Computed values

lone Sb adatom at a square-microfaceted A step on Co(0001) | RPBE | energy change for attachment to the step from the lower terrace, relative to the terrace site -0.675 eV
a single Fe adatom at an A step (with a square microfacet) of Cu(111) | r²SCAN+rVV10 | energy change for attachment to the step from the lower terrace, relative to the terrace site -0.671 eV
a single Mn adatom at an A step (with a square microfacet) of Rh(111) | RPBE | energy change for attachment to the step from the lower terrace, relative to the terrace site -0.823 eV
a single Mn adatom at an A step (with a square microfacet) of Ag(111) | DFT (PBEsol) (remark: the adatom is metastable, as it's lower once it enters or rearranges the surface) | energy change for attachment to the step from the lower terrace, relative to the terrace site -0.692 eV